DFT results

Formula; Symmetry; System; Method; Remark; γ_surf [J m-2]
Cd3MgS2Se2 (11-20); R3m, no. 160; 10.5 Å film; PBEsol; -; 0.4
potassium dioxodithiomolybdate (K2MoO2S2); C2/c, no. 15; (001) surface, 4.1 Å film; HSE06; -; 0.1
Cd5S4Se (11-20); R-3m, no. 166; 5.8 Å film; r2SCAN; -; 0.9
HfTa4Nb5; P4/mmm; (110) surface, 9.3 Å film; r2SCAN+SOC; doubtful: it includes the strain energy of another functional's geometry; 2.2
chalcopyrite BeGeN2 (110); -; 5.9 Å film; HSE06; -; 2.2
Zn3Mg4 (0001); P63/m, no. 176; 6.9 Å film; PBEsol; -; 0.7
Ir2Mo (001); I41/amd, no. 141; 17.3 Å film; HSE06; doubtful: it includes the strain energy of another functional's geometry; 3.7
AuRhLa3 (110); Cmcm, no. 63; 11.7 Å film; HSE06; doubtful: it includes the strain energy of another functional's geometry; 0.9
SnCsF2Br (010); Cm, no. 8; 3.6 Å film; r2SCAN; doubtful: it includes the strain energy of another functional's geometry; 0.1
Cd2P3I (010); C2/c, no. 15; 13.9 Å film; r2SCAN+D3(BJ)+SOC; doubtful: it includes the strain energy of another functional's geometry; 1.0
SnCo2Zr2 (110); Cmmm, no. 65; 3.7 Å film; PBEsol; -; 2.0
HfScGe4 (010); Amm2, no. 38; 5.7 Å film; r2SCAN; doubtful: the cells may differ in a second way, such as a distortion that only some of them made, so their differences needn't come from the stated change; 1.7
IrMn2Si (110); F-43m, no. 216; 8.1 Å film; LDA; doubtful: it includes the strain energy of another functional's geometry; 2.9
chromium dinitride (CrN2); P-6m2, no. 187; (11-20) surface, 8.0 Å film; PBEsol; -; 3.1
YbAu3; Pmmn; (001) surface, 5.2 Å film; r2SCAN; doubtful: the cells may differ in a second way, such as a distortion that only some of them made, so their differences needn't come from the stated change; 0.7
δ-lithium aluminium oxide (110); -; 9.6 Å film; PBEsol+D3(BJ); doubtful: it includes the strain energy of another functional's geometry; 3.0